- C2 Cd1 N4 Zn1 in R-3m, 1:1 superlattice: PBEsol modulus of rigidity (Hill average) 23.46 GPa, aggregate Young's modulus Y (VRH) 65.64 GPa, elastic stiffness constant C11 120.5 GPa, elastic stiffness constant C12 75.42 GPa, elastic stiffness constant C13 86.53 GPa, elastic stiffness constant C33 335.3 GPa
- Ga2Sc3N5 in C2/m: PET-MAD-S 1.6 (machine-learned potential) modulus of rigidity (Hill average) 134.1 GPa, aggregate Young's modulus Y (VRH) 332.1 GPa, Hill-averaged Poisson ratio 0.239, polycrystalline longitudinal sound velocity 8.505 km s⁻¹, vt (polycrystal) 4.983 km s⁻¹, θD^el 749.0 K
- Ag1 C1 Co3 in Pm-3m: MACE-MPA-0 (machine-learned potential) modulus of rigidity (Hill average) 93.54 GPa, aggregate Young's modulus Y (VRH) 239.7 GPa, elastic stiffness constant C11 325.8 GPa, elastic stiffness constant C12 111.0 GPa, elastic stiffness constant C44 85.30 GPa, Hill-averaged Poisson ratio 0.281
- Cu4 Pt1 in I4/m: EAM (force field) modulus of rigidity (Hill average) 55.79 GPa, aggregate Young's modulus Y (VRH) 149.4 GPa, elastic stiffness constant C11 218.7 GPa, elastic stiffness constant C12 115.5 GPa, elastic stiffness constant C13 134.2 GPa, elastic stiffness constant C33 185.6 GPa
- Pd1 S4 Se1 Sn2 Te1 in P1: rVV10 modulus of rigidity (Hill average) 18.95 GPa, aggregate Young's modulus Y (VRH) 48.54 GPa, Hill-averaged Poisson ratio 0.281
- Au1 Cs2 I1 in R3m: PET-MAD-S 1.6 (machine-learned potential) modulus of rigidity (Hill average) 4.93 GPa, aggregate Young's modulus Y (VRH) 12.46 GPa, elastic stiffness constant C11 13.17 GPa, elastic stiffness constant C12 6.04 GPa, elastic stiffness constant C13 6.20 GPa, elastic stiffness constant C33 15.91 GPa
- As2 Ga3 In1 Sb2 in Pmm2: PET-OMAD-S (machine-learned potential) modulus of rigidity (Hill average) 27.06 GPa, aggregate Young's modulus Y (VRH) 69.32 GPa, Hill-averaged Poisson ratio 0.281, theoretical Vickers hardness (Hv, empirical model) 4.086 GPa, polycrystalline longitudinal sound velocity 4.007 km s⁻¹, vt (polycrystal) 2.212 km s⁻¹
- In2Se2S in Cm: MACE-MPA-0+D3(BJ) (machine-learned potential) modulus of rigidity (Hill average) 12.98 GPa, aggregate Young's modulus Y (VRH) 34.35 GPa, Hill-averaged Poisson ratio 0.324
- Hg3 Pb2 Se5 in R3m: SevenNet-0 (machine-learned potential) modulus of rigidity (Hill average) 4.53 GPa, aggregate Young's modulus Y (VRH) 12.98 GPa, elastic stiffness constant C11 39.02 GPa, elastic stiffness constant C12 27.37 GPa, elastic stiffness constant C13 26.45 GPa, elastic stiffness constant C33 47.89 GPa
- Cl6 Rb2 Se1 in Fm-3m: PBEsol modulus of rigidity (Hill average) 7.72 GPa, aggregate Young's modulus Y (VRH) 19.54 GPa, elastic stiffness constant C11 21.78 GPa, elastic stiffness constant C12 9.87 GPa, elastic stiffness constant C44 9.19 GPa
- Sc2SbP in P63/mmc: PET-OMAD-S (machine-learned potential) modulus of rigidity (Hill average) 41.95 GPa, aggregate Young's modulus Y (VRH) 107.5 GPa, elastic stiffness constant C11 114.4 GPa, elastic stiffness constant C12 50.36 GPa, elastic stiffness constant C13 71.62 GPa, elastic stiffness constant C33 129.6 GPa
- BaSrAg4Ge2Si2 in Amm2: PET-OMAD-S (machine-learned potential) modulus of rigidity (Hill average) 39.01 GPa, aggregate Young's modulus Y (VRH) 98.72 GPa, ω_max(Γ) of the simulation cell 317.1 1/cm, mixing energy relative to SrAg2GeSi and BaAg2GeSi in the I4mm structure 4.155 meV atom⁻¹, Hill-averaged Poisson ratio 0.265, polycrystalline longitudinal sound velocity 4.228 km s⁻¹
- GaBiO4 in Cmmm: PBEsol modulus of rigidity (Hill average) 72.65 GPa, aggregate Young's modulus Y (VRH) 190.5 GPa, Hill-averaged Poisson ratio 0.311, polycrystalline longitudinal sound velocity 5.758 km s⁻¹, vt (polycrystal) 3.016 km s⁻¹, θD^el 440.2 K
- InBiS2 in R3m: PET-OMAD-S (machine-learned potential) modulus of rigidity (Hill average) 15.95 GPa, aggregate Young's modulus Y (VRH) 41.87 GPa, elastic stiffness constant C11 56.90 GPa, elastic stiffness constant C12 25.42 GPa, elastic stiffness constant C13 27.19 GPa, elastic stiffness constant C33 62.86 GPa
- Al3 As4 Ga1 In2 Sb2 in Cm: PET-OMat-S (machine-learned potential) modulus of rigidity (Hill average) 27.58 GPa, aggregate Young's modulus Y (VRH) 70.16 GPa, ω_max(Γ) of the simulation cell 334.0 1/cm, mixing energy relative to In3Al3As4Sb2 and Ga3Al3As4Sb2 in the Cm structure 18.53 meV atom⁻¹, Hill-averaged Poisson ratio 0.272, theoretical Vickers hardness (Hv, empirical model) 4.164 GPa
- Ca2SiO4 (dicalcium silicate) in Fddd: MACE-MPA-0 (machine-learned potential) modulus of rigidity (Hill average) 46.77 GPa, aggregate Young's modulus Y (VRH) 120.7 GPa, Hill-averaged Poisson ratio 0.290, polycrystalline longitudinal sound velocity 7.253 km s⁻¹, vt (polycrystal) 3.945 km s⁻¹, θD^el 549.0 K [experimental value: Ca2SiO4 (phase not stated): Young's modulus = 140 GPa]
- Pt1 W1 in P-1: PET-OMat-S (machine-learned potential) modulus of rigidity (Hill average) 99.12 GPa, aggregate Young's modulus Y (VRH) 265.2 GPa, Hill-averaged Poisson ratio 0.338, polycrystalline longitudinal sound velocity 4.492 km s⁻¹, vt (polycrystal) 2.223 km s⁻¹, θD^el 296.8 K
- MgCd2ZnS4 in Pmm2: PET-MAD-S 1.6+D3(BJ) (machine-learned potential) modulus of rigidity (Hill average) 20.27 GPa, aggregate Young's modulus Y (VRH) 55.11 GPa, Hill-averaged Poisson ratio 0.359, polycrystalline longitudinal sound velocity 4.783 km s⁻¹, vt (polycrystal) 2.240 km s⁻¹, θD^el 265.0 K
- Ba1 O1 Te1 Zn1 in Cmcm: PET-MAD-S 1.6+D3(BJ) (machine-learned potential) modulus of rigidity (Hill average) 32.04 GPa, aggregate Young's modulus Y (VRH) 79.26 GPa, Hill-averaged Poisson ratio 0.237, polycrystalline longitudinal sound velocity 3.845 km s⁻¹, vt (polycrystal) 2.258 km s⁻¹, θD^el 262.5 K
- N1 Pd1 Zr2 in R3m: PET-OMAD-S (machine-learned potential) modulus of rigidity (Hill average) 54.17 GPa, aggregate Young's modulus Y (VRH) 146.0 GPa, elastic stiffness constant C11 230.9 GPa, elastic stiffness constant C12 112.2 GPa, elastic stiffness constant C13 122.7 GPa, elastic stiffness constant C33 269.7 GPa
- Cu1 Sc1 Se2 in C2/m: r2SCAN modulus of rigidity (Hill average) 32.22 GPa, aggregate Young's modulus Y (VRH) 82.35 GPa, Hill-averaged Poisson ratio 0.278, polycrystalline longitudinal sound velocity 4.440 km s⁻¹, vt (polycrystal) 2.463 km s⁻¹
- Mo1 Pt10 W1 in C2/m: EAM (force field) modulus of rigidity (Hill average) 47.00 GPa, aggregate Young's modulus Y (VRH) 132.2 GPa, ω_max(Γ) of the simulation cell 173.5 1/cm, mixing energy relative to WPt5 and MoPt5 in the Cmmm structure -0.524 meV atom⁻¹, Hill-averaged Poisson ratio 0.407, polycrystalline longitudinal sound velocity 3.863 km s⁻¹
- Ga3 Ge2 Mg3 Pt1 in P-62m: PET-OMAD-S (machine-learned potential) modulus of rigidity (Hill average) 30.37 GPa, aggregate Young's modulus Y (VRH) 80.70 GPa, elastic stiffness constant C11 115.7 GPa, elastic stiffness constant C12 60.95 GPa, elastic stiffness constant C13 57.47 GPa, elastic stiffness constant C33 122.6 GPa
- Mg2 O8 P2 Sr1 in P-3: PET-MAD-S 1.6 (machine-learned potential) modulus of rigidity (Hill average) 28.77 GPa, aggregate Young's modulus Y (VRH) 77.18 GPa, elastic stiffness constant C11 124.4 GPa, elastic stiffness constant C12 61.40 GPa, elastic stiffness constant C13 58.84 GPa, elastic stiffness constant C33 121.7 GPa
- B1 Ga3 P3 Sb1 in Amm2: PET-OMat-S (machine-learned potential) modulus of rigidity (Hill average) 47.66 GPa, aggregate Young's modulus Y (VRH) 118.2 GPa, Hill-averaged Poisson ratio 0.240, theoretical Vickers hardness (Hv, empirical model) 7.196 GPa, polycrystalline longitudinal sound velocity 5.595 km s⁻¹, vt (polycrystal) 3.272 km s⁻¹
- Hg2 Mg2 S1 Te3 in Pmm2: rVV10+SOC modulus of rigidity (Hill average) 11.89 GPa, aggregate Young's modulus Y (VRH) 32.28 GPa, Hill-averaged Poisson ratio 0.358, polycrystalline longitudinal sound velocity 3.119 km s⁻¹, vt (polycrystal) 1.468 km s⁻¹, θD^el 154.1 K
- A7 phosphorus in R-3m: PET-OMAD-S (machine-learned potential) modulus of rigidity (Hill average) 76.03 GPa, aggregate Young's modulus Y (VRH) 168.0 GPa, elastic stiffness constant C11 206.5 GPa, elastic stiffness constant C12 38.19 GPa, elastic stiffness constant C13 23.84 GPa, elastic stiffness constant C33 97.32 GPa [experimental value: P (white, I-43m): shear modulus = 1.77 GPa, Young's modulus = 4.61 GPa]
- BeTe (beryllium telluride) in Cmc21: PET-OMAD-S (machine-learned potential) modulus of rigidity (Hill average) 40.42 GPa, aggregate Young's modulus Y (VRH) 98.76 GPa, ω_max(Γ) of the simulation cell 525.7 1/cm, Hill-averaged Poisson ratio 0.222, polycrystalline longitudinal sound velocity 4.696 km s⁻¹, vt (polycrystal) 2.808 km s⁻¹
- Cd2 Hg2 S1 Se2 Te1 in Amm2: PBEsol modulus of rigidity (Hill average) 14.59 GPa, aggregate Young's modulus Y (VRH) 39.86 GPa, Hill-averaged Poisson ratio 0.366, polycrystalline longitudinal sound velocity 3.196 km s⁻¹, vt (polycrystal) 1.470 km s⁻¹, θD^el 160.5 K
- CaSbS2Br in C2/m: PET-MAD-S 1.6+D3(BJ) (machine-learned potential) modulus of rigidity (Hill average) 17.89 GPa, aggregate Young's modulus Y (VRH) 44.69 GPa, Hill-averaged Poisson ratio 0.249, polycrystalline longitudinal sound velocity 3.745 km s⁻¹, vt (polycrystal) 2.164 km s⁻¹, θD^el 239.6 K
- Cd2 Hg1 Se1 Te2 in Cm: PBEsol modulus of rigidity (Hill average) 14.21 GPa, aggregate Young's modulus Y (VRH) 38.52 GPa, Hill-averaged Poisson ratio 0.356, polycrystalline longitudinal sound velocity 3.116 km s⁻¹, vt (polycrystal) 1.475 km s⁻¹, θD^el 155.3 K
- Ag1 Mo6 Ni1 in Pm-3: HSE06 modulus of rigidity (Hill average) 91.84 GPa, aggregate Young's modulus Y (VRH) 245.6 GPa, elastic stiffness constant C11 475.7 GPa, elastic stiffness constant C12 138.5 GPa, elastic stiffness constant C44 59.67 GPa, Hill-averaged Poisson ratio 0.337